Computed values

A defect pair of a Ca-for-Zr substitution and a Ta-for-Zr substitution in monoclinic ZrO2 [P21/c] (in its lowest form at each charge) was studied in DD-r2SCAN (remark: its two charges lie on unlike sites or axes; not checked against measurements), where its charge-state transition level (-/2-) referenced to the VBM equals 5.37 eV, its pressure coefficient of the (-1/-2) transition level relative to the valence band maximum equals 16 meV/GPa and its pressure derivative of the (-1/-2) level depth below the conduction-band minimum equals -14 meV/GPa.
A free-standing 1.78 nm thick (111) film of OsSi [Pm-3m] (21 atomic layers, both faces Si-terminated, 300 K, current along [10-1]) was studied in RPBE on rescaled r2SCAN geometries (remark: not checked against measurements), where its ballistic Landauer conductance per width equals 11.0 G₀/nm, its ballistic conductance per unit area equals 0.472 ×10¹⁵ S/m², its ballistic conductance per area normalized to the bulk value equals 0.982 and its σ/σ_bulk (same constant τ) equals 0.653.
Within PBEsol on HSE06 geometries, a defect pair of a Hf-for-Si substitution and a P-for-Si substitution in beta-Si3N4 (charge 0, spin 1/2, about C1 symmetry, nucleus: Hf with 5 N at 1.99 to 2.71 Å, part of the defect and with the most spin) (remark: hardly checked against measurements for such a metal; this charge is never the stable one; the orbital term is left out, and may be large; the isotropic part lacks core polarization) is found to have an isotropic hyperfine coupling constant of ¹⁷⁷Hf of 53.0 MHz and a ¹⁷⁷Hf dipolar HFC A_dip (A∥ = A_iso + 2A_dip) of 15.9 MHz.
a near-interface C vacancy at nitrided SiO2 on the polar faces of 4H-SiC (3.8 Å into the 4H-SiC from interface 1, the Si face, (0001), of 4H-SiC against nitrided SiO2) was studied in TASK (remark: one site in one model; a metastable level in HSE06; the same calculation in HSE06 missed its lab check), where its position of the 0/-1 charge transition level relative to the valence-band maximum of 4H-SiC equals 2.35 eV and its position of the -1/-2 charge transition level relative to the valence-band maximum of 4H-SiC equals 2.02 eV.
Within optB88-vdW//rev-vdW-DF2, Al(CH3)3* → Al(CH3)2* + CH3* on the (110) face of RhAl, Al/Rh-terminated, with 7.9 CH3 nm⁻² preadsorbed (1.01 nm² cell) (remark: this method puts whole depositions too far uphill; an adsorbed state may be short-lived) is found to have a reaction energy for separately adsorbed reactants and products of 1.48 eV.
Within HSE06, interstitial K in MgZn7Se8 [F-43m] (an ordered alloy, with the pure elements as reservoirs) (remark: a lower state may be missing; not checked against measurements) is found to have a ΔHf (EF = E_VBM + Eg/2) of 1.34 eV, an energetically most favorable charge state, Fermi level halfway between VBM and CBM of 1 e and a formation energy in the +1 charge state with the Fermi level at the valence band maximum of 0.09 eV.
A Zn-for-Nb substitution in B-Nb2O5 was studied in r2SCAN, where its distance between Zn and its nearest neighbor O in the +3 charge state equals 1.93 Å, its off-center distance of the Zn dopant, charge state +3 equals 0.45 Å, its distance between Zn and its nearest neighbor O in the +2 charge state equals 1.94 Å, its off-center distance of the Zn dopant, charge state +2 equals 0.46 Å, its distance between Zn and its nearest neighbor O in the +1 charge state equals 1.98 Å and its off-center distance of the Zn dopant, charge state +1 equals 0.40 Å.
Within B3LYP-D4/C-PCM, the second intermediate in the aqueous cleavage of the Si-O bond of Si(CH3)(OH)2-OSiH3 (a cluster model of a low-k organosilicate) by HF (2 further explicit waters, etchant at 1 mol/L, associative path; at this point: adduct) is found to have a Si–O(leaving group) distance of 2.031 Å, a new Si–F bond length of 1.700 Å and an angle θ between the newly formed bond and the bond to the leaving group (LG) of 174 °.
An O atom (bonded to 1 In and 2 Ga; 2.49 Å from the defect) at an O vacancy with one H 3.9 Å away (charge -1; as H on metal; the missing O was bonded to 1 In, 2 Ga and 1 Zn; the metals nearest to the vacant site are Ga at 1.8 Å, In at 2.0 Å, In at 2.2 Å, Zn at 2.5 Å and In at 3.2 Å) in amorphous In-Ga-Zn oxide (In:Ga:Zn = 1:2:1) was studied in HSE06 on r2SCAN geometries (remark: such values missed their lab check; a learned potential made the glass; the structure isn't a minimum in HSE06; metals trap two of the electrons, and in HSE06 such forms are almost never as stable as charge +1), where its C_Q(¹⁷O) equals 5.42 MHz.
the aqueous cleavage of the In-N bond of InCl2(H2O)-NHIn(OH)2(H2O) (a cluster model of InN) by HF with H3O⁺ (3 further explicit waters, etchant at 1 mol/L, its parts already together, a path on which the metal first binds the new group) was studied in ωB97M-V/SMD//B3LYP-D4 (remark: this method missed its lab check; the change with temperature is unreliable; the metal has fewer neighbors than in many solids, so may react far more easily than its film; the metal may hold too few waters; ωB97M-V's barriers on metals are below measured ones; forms with a further bridge, which can be much lower, were left out), where its maximum Gibbs energy rise from the reactants or any minimum to a later transition state at 80 °C equals 63.6 kJ/mol and its log10(k_Eyring/s⁻¹) per bond at 80 °C with 1 mol/L pre-associated etchant equals 3.5.
Within PBEsol, a single Au adatom at an A step (with a square microfacet) of Ag(111) (remark: the same calculation in r2SCAN+rVV10 missed its lab check on metal adatoms) is found to have an E_ads at the step foot (vs. free atom, negative = bound) of -3.599 eV.
The reaction H(surface) + 1/2 I2(g) → I(surface) + 1/2 H2(g) on 4H-SiC(0001), with one H on each top Si atom, after replacing 12.2 H per nm² by I (0.98 nm² cell) was studied in RPBE//r2SCAN+rVV10 (remark: r2SCAN+rVV10 missed its lab check on metals; a rebuilt layer, which a real surface needn't reach; on the hexagonally stacked one of this polytype's two terraces), where its average reaction energy from zero to this coverage equals 1.04 eV.
yttrium and phosphorus co-doped tetragonal-phase Hf0.5Zr0.5O2 (P42/nmc), at 6.25% and 6.25% of cation sites, respectively (stress-free, one quasi-random Hf14Zr14Y2P2O64 cell) was studied in r2SCAN+rVV10 (remark: the tetragonal cell is distorted, and is tetragonal only on average), where its Bader charge of Y (average) equals 2.27 e, its Bader charge of Hf (average) equals 2.73 e, its Bader charge of Zr (average) equals 2.70 e, its Bader charge of P (average) equals 3.87 e and its Bader charge of O (average) equals -1.38 e.
A gain peak (mostly the O-H stretch of weakly hydrogen-bonded OH bonded to Si) in the infrared difference spectrum (after less before, reacting groups only, field normal to the surface, 20 cm-1 line width) of the step O-H* + SiMe3(NMe2) → O-SiMe3* + HNMe2 on alpha-cristobalite SiO2 (101) surface carrying 4.9 × 10¹⁴ single silanols/cm² (1.6 nm² cell) was studied in r2SCAN+rVV10 (remark: such values missed their lab check in r2SCAN+rVV10; the product may have lower forms), where its harmonic normal-mode frequency equals 3772 cm⁻¹.
Within HSE06, a near-interface V_Ga at HfO2/GaN(0001) (6.1 Å into the GaN from interface 1, the Ga face, (0001), of GaN against HfO2, at a site bonded to 4 N) (remark: one site in one model; the defect moves or rebonds away from this site) is found to have a net spin polarization N↑ − N↓ in charge state +2 of 1 μ_B, a d(N–N), shortest across the vacancy in the +2 charge state of 1.42 Å and a largest Hirshfeld atomic magnetic moment, on N, in charge state +2 of 0.42 μ_B.
the reaction H2O2* → OOH* + H* on Ir(111) precovered with 1.9 (Cp) per nm² (1.61 nm² cell) was studied in r2SCAN+rVV10//rev-vdW-DF2 (remark: the same calculation in rev-vdW-DF2 missed its lab check on clean surfaces' barriers; an adsorbed state may be short-lived; the layer has a lower arrangement that the search missed), where its reverse barrier referenced to the products adsorbed separately equals 0.84 eV.
Within r2SCAN with HSE06 band edges, a Hf-for-Al substitution in AlInP2 [P-4m2] (with the pure elements as reservoirs) (remark: not checked against measurements) is found to have a ΔHf (EF = E_VBM + Eg/2) of 0.47 eV and an energetically most favorable charge state, Fermi level halfway between VBM and CBM of 1 e.
the vapor-phase conversion of SiBr(CH3)3 and Al(CH3)3 into Si(CH3)4 and Al(CH3)2Br by exchange of ligands was studied in ωB97M-V//ωB97X-D3(BJ), where its Eckart-barrier tunneling enhancement factor at the highest saddle point at 100 °C equals 1, its Eckart-barrier tunneling enhancement factor at the highest saddle point at 200 °C equals 1, its Eckart-barrier tunneling enhancement factor at the highest saddle point at 300 °C equals 1 and its Eckart-barrier tunneling enhancement factor at the highest saddle point at 400 °C equals 1.
Within HSE06, Y on La's site next to a vacancy of O in hexagonal La2O3 [P-3m1] (charge -1, spin 1/2, on the O site with 6 La at a mean 2.73 Å, about C1 symmetry, nucleus: La with 7 O at 2.36 to 2.84 Å, with the most spin) (remark: this charge is never the stable one; the defect's images may have set the spin's place; the isotropic part lacks core polarization) is found to have a principal ¹³⁹La hyperfine coupling of smallest magnitude of 0.76 MHz, a middle eigenvalue of the ¹³⁹La hyperfine interaction tensor (ordered by absolute value) of -12.0 MHz and a principal ¹³⁹La hyperfine coupling of largest magnitude of -14.3 MHz.
Within ωB97M-V//r2SCAN+rVV10, the ligand transfer F* + BCl3 → Cl* + BFCl2, which hands Cl to a top Mg atom (originally bonded to 5 F; already with 1 Cl in place of as many F) on (110) MgF2 surface (1.58 nm² cell) (remark: r2SCAN+rVV10 missed its lab check on barriers; a lower path may exist; the product has a lower form) is found to have a max_(i<j) (Ej − Ei) along the reaction path, including desorption of 1.48 eV.
the reaction Ru(Me-amd)2(CO)2* → Ru(Me-amd)2(CO)* + CO* on Ru(0001) precovered with 5.7 NH per nm² (1.59 nm² cell, Me-amd: N,N'-dimethylacetamidinate) was studied in optB88-vdW//rev-vdW-DF2 (remark: the same calculation in rev-vdW-DF2 missed its lab check on clean surfaces' barriers), where its ETS − EIS, with the adsorbed reactant as initial state equals 0.24 eV and its Ea,app (from the gas-phase reactant) equals -3.04 eV.
Within rev-vdW-DF2, SiHCl3 on NbSi2(10-12) with Si termination and an F precoverage of 11.7 per nm² (1.53 nm² cell) (remark: this method missed its lab check on clean surfaces; the surface itself rearranges; the layer rearranges into a lower form than its reference; may include a further rebuilding of the surface) is found to have a binding energy to the surface (negative if bound) of -0.36 eV.
A defect pair of P on the In site and an In-site vacancy in zinc-blende InP (charge 0, spin 1/2, about Cs symmetry, nucleus: In with 4 P at 2.55 to 2.58 Å, 2.55 Å from the atom with the most spin, mean of 2 alike) was studied in r2SCAN on HSE06 geometries (remark: a lower, rearranged state exists), where its spin-up minus spin-down electron count in the atom's Voronoi cell equals 0.003 electrons.
Within PBE0-D3(BJ)//ωB97X-D3(BJ), the bimolecular gas-phase abstraction step Cl + Zn(CH3)2 → Zn(CH2)(CH3) + HCl (remark: the same calculation in ωB97M-V missed its lab check on activation energies; the saddle lies below the separated products) is found to have an activation enthalpy ΔH‡ at 298 K for the doublet pathway from isolated reactants of -41.8 kJ/mol.
An In atom (with a share of the trapped electrons; neighbours O at 2.13, 2.13 and 2.33 Å; H at 2.24 Å; nearest metal In at 2.73 Å; 1.71 Å from the defect) at an O vacancy holding one H (charge -1; as H on metal; the missing O was bonded to 3 In; nearest metals In at 1.7 Å, In at 2.3 Å, In at 2.5 Å, In at 3.0 Å and In at 3.0 Å) in In-Zn-O in the amorphous phase (In:Zn at. ratio 2:1) was studied in r2SCAN (remark: not checked against measurements; a learned potential made the glass; the structure isn't a minimum in HSE06; it may ionize in a larger cell; metals trap two of the electrons, and in HSE06 such forms are almost never as stable as charge +1; without the cell's charged background, about 0.2 eV higher per unit of positive charge; with the core hole its sign may differ), where its initial-state chemical shift of the In 1s binding energy from its mean in the defect-free film equals 0.46 eV and its change in the atom's initial-state In 1s binding energy on introducing the defect equals 0.35 eV.
Within LAK on r2SCAN geometries, an O atom (bonded to 3 In and 1 Ga at 1.96 to 2.44 Å) in amorphous 4:1:1 indium-gallium-zinc oxide (defect-free, quenched sample 6) (remark: such values missed their lab check; a learned potential made the glass) is found to have a C_Q(¹⁷O) of 3.19 MHz.
The etch step *Ga + *OH + HBr(g) → *Ga-Br + H2O(g) (HBr turning OH into H2O) on GaN(0001), with OH on three in four of the top Ga atoms and H2O on the rest (1.05 nm² cell) was studied in ωB97M-V//r2SCAN+rVV10 (remark: not checked against measurements; a higher saddle may lie on the way; other bonds change too; the polar slab has an unscreened field; the saddle covers only a later part of the step; the saddle covers only part of the step; the saddle may be that of another motion; the surface is metastable, as it has a lower form), where its reverse activation energy from the adsorbed products equals 0.11 eV.
Within RPBE ΔSCF on r2SCAN+rVV10 geometries, a C atom (in C9H21O3Ti; bonded to 3 H and C; one of 6 alike) of reacted Ti(OiPr)4 (split into C9H21O3Ti (on Mo and O) and C3H7O (on Mo)) on Mo(110), with half a layer of O in threefold hollows (2×1) (coverage 0.55 per nm²) (remark: its lab check passed, but had no case like this; other products may be lower) is found to have a C 1s BE (vs. EF, one-point calibration to experiment) of 284.73 eV.
Within B2GP-PLYP-D3(BJ)//ωB97X-D3(BJ), the gas-phase dissociation SbMe2(NEt2) → SbMe2 + NEt2 (remark: not checked against measurements) is found to have a BDE at 0 K of 2.22 eV.
an O vacancy near the interface of HfO2/SiO2 on Si(001) (model 2) (2.6 Å into the amorphous SiO2 from interface 1, the upper (001) face of Si against SiO2, total charge 0, reaction: Si-Si + H2O → Si-OH + H-Si) was studied in HISS (remark: one path at one site in one model; may include a change elsewhere in the stack; not checked against measurements), where its ΔEIS vs. neutral site + H2O(g) equals -0.11 eV, its energy at the top of the minimum-energy path relative to the unreacted neutral site and isolated H2O equals 0.85 eV and its energy change from the isolated neutral site and gaseous H2O to the final state equals -2.80 eV.
Within binary-encounter-Bethe (BEB) theory on G0W0 levels//ωB97X-D3(BJ), gaseous Ta(NtBu)Cl3 (name: (tert-butylimido)trichlorotantalum) (remark: not checked against measurements) is found to have a total ionisation cross section σ_ion for 10 eV electrons of 0.00745 Å², a total ionisation cross section σ_ion for 12 eV electrons of 0.502 Å², a total ionisation cross section σ_ion for 15 eV electrons of 3.60 Å², a total ionisation cross section σ_ion for 20 eV electrons of 10.4 Å², a total ionisation cross section σ_ion for 30 eV electrons of 19.5 Å² and a total ionisation cross section σ_ion for 50 eV electrons of 26.7 Å².
Br migration by the interstitial mechanism in TiAl [P4/mmm] (in the fastest direction, along [001], under 1 bar of Br2, as if the solution stayed dilute and no compound formed) was studied in r2SCAN + harmonic transition-state theory (remark: not checked against measurements; run without spin, though r2SCAN would give the crystal moments), where its log₁₀ of the permeability Φ (atoms m⁻¹ s⁻¹) at 100 °C equals -59.0, its log₁₀ of the permeability Φ (atoms m⁻¹ s⁻¹) at 400 °C equals -24.8 and its log₁₀ of the permeability Φ (atoms m⁻¹ s⁻¹) at 800 °C equals -8.8.